Within rev-vdW-DF2, an adlayer of TiCp on Al-terminated γ-TiAl(110) (A = 1.37 nm²) (remark: at best metastable in rev-vdW-DF2; a forced packing, past saturation) is found to have a Φ at 5.8 adsorbates per nm² of 3.90 eV and a Bader net charge per adsorbed species (mean) at 5.8/nm² of 0.22 e.
Within rev-vdW-DF2, SiF adsorbed on Ni-terminated δ-Ni2Si(100) (axes b < a < c) (A = 1.05 nm²) is found to have a Φ at 1.0 adsorbates per nm² of 5.36 eV, a Bader net charge per adsorbed species (mean) at 1.0/nm² of 0.14 e, a Φ at 3.8 adsorbates per nm² of 5.62 eV, a Bader net charge per adsorbed species (mean) at 3.8/nm² of 0.40 e, a Φ at 5.7 adsorbates per nm² of 6.00 eV and a Bader net charge per adsorbed species (mean) at 5.7/nm² of 0.28 e.
A freestanding [111]-oriented nanowire, 0.73 nm in diameter, of Pt (Fm-3m) (19 atoms per period) was studied in DFT (PBEsol) (remark: this method missed its lab check on elements' work functions), where its work function equals 5.13 eV.
Within r2SCAN+rVV10, one Sn atom on freestanding graphene with a single C vacancy surrounded by 3 substitutional N atoms in place of its rim atoms (adatom binding site, substrate supercell of 71 atoms) is found to have an adatom-side work function of 3.45 eV.
A free-standing (111) nanofilm (thickness 1.89 nm) of Al3Sc (Pm-3m) (8 atomic layers thick, top surface covered by an ordered fluorine overlayer at 3.5 atoms nm⁻²) was studied in RPBE on rescaled r2SCAN geometries (remark: this method missed its lab check on elements' work functions), where its electron work function W, mean of the top and bottom sides equals 4.23 eV.
an overlayer of SiH on Si-terminated NiSi2(111) (A = 1.15 nm²) was studied in rev-vdW-DF2 (remark: at best metastable in rev-vdW-DF2), where its Φ at 11.3 adsorbates per nm² equals 4.30 eV and its Bader net charge per adsorbed species (mean) at 11.3/nm² equals 0.05 e.
Within rev-vdW-DF2, an adlayer of SiH3 on Ru/Si-terminated CsCl-type RuSi(110) (0.97 nm² cell) is found to have a Φ at 1.0 adsorbates per nm² of 5.08 eV, a Bader net charge per adsorbed species (mean) at 1.0/nm² of 0.11 e, a Φ at 2.1 adsorbates per nm² of 5.04 eV, a Bader net charge per adsorbed species (mean) at 2.1/nm² of 0.11 e, a Φ at 3.1 adsorbates per nm² of 5.04 eV and a Bader net charge per adsorbed species (mean) at 3.1/nm² of 0.10 e.
an adlayer of BH on Ru(10-15) (1.35 nm² cell) was studied in rev-vdW-DF2, where its Φ at 11.8 adsorbates per nm² equals 5.47 eV, its Bader net charge per adsorbed species (mean) at 11.8/nm² equals -0.04 e, its Φ at 14.8 adsorbates per nm² equals 5.51 eV, its Bader net charge per adsorbed species (mean) at 14.8/nm² equals -0.01 e, its Φ at 17.7 adsorbates per nm² equals 5.28 eV and its Bader net charge per adsorbed species (mean) at 17.7/nm² equals 0.00 e.
A freestanding [100]-oriented nanowire, 1.65 nm in diameter, of MoSi2 (I4/mmm) (51-atom Mo17Si34 repeat unit) was studied in RPBE on rescaled r2SCAN geometries (remark: this method missed its lab check on elements' work functions), where its work function equals 4.39 eV.
pseudomorphic Ag on Nb(110) (3 monolayers) was studied in r2SCAN+rVV10, where its work function equals 4.38 eV, its closest film–substrate contact to Nb, first film layer equals 2.88 Å, its Bader charge per atom in the first layer equals -0.28 e, its absolute value of the Hirshfeld-projected spin moment per atom, top layer equals 0.00 Bohr magnetons and its ε_d − E_F (top layer) equals -4.32 eV.
Within r2SCAN+rVV10, pseudomorphic Os on monolayer WS2 (3 monolayers) is found to have a work function of 4.52 eV, a closest film–substrate contact to S, first film layer of 2.31 Å, a Bader charge per atom in the first layer of 0.04 e, an absolute value of the Hirshfeld-projected spin moment per atom, top layer of 0.00 Bohr magnetons and an ε_d − E_F (top layer) of -1.45 eV.
Within rev-vdW-DF2//r2SCAN+rVV10, initially bare Al(111), after adsorbing 3.6 I per nm² (0.83 nm² cell) (remark: r2SCAN+rVV10 missed its lab check on level shifts) is found to have a work function of 4.76 eV and a ΔΦ relative to the unmodified surface of 0.52 eV.
pseudomorphic Fe on clean TaC(100) (3-layer film) was studied in r2SCAN+rVV10, where its work function equals 4.04 eV, its closest film–substrate contact to C, first film layer equals 1.91 Å, its Bader charge per atom in the first layer equals 0.10 e, its absolute value of the Hirshfeld-projected spin moment per atom, top layer equals 3.19 Bohr magnetons and its ε_d − E_F (top layer) equals -1.25 eV.
Within RPBE on rescaled r2SCAN geometries, a free-standing (110) nanofilm (thickness 1.78 nm) of Mo (Im-3m) (8-atomic-layer-thick film) (remark: this method missed its lab check on elements' work functions) is found to have a work function of 4.41 eV.
Cu(110) + 5.6 H/nm² (adsorbed on the bare surface) (cell area 0.72 nm²) was studied in RPBE//r2SCAN+rVV10 (remark: r2SCAN+rVV10 missed its lab check on level shifts), where its work function equals 4.45 eV and its ΔΦ relative to the unmodified surface equals 0.15 eV.
single gallium atom on free-standing graphene with a V6 hexavacancy (one ring) (adatom binding site, substrate supercell of 66 atoms) was studied in r2SCAN+rVV10, where its adatom-side work function equals 4.36 eV.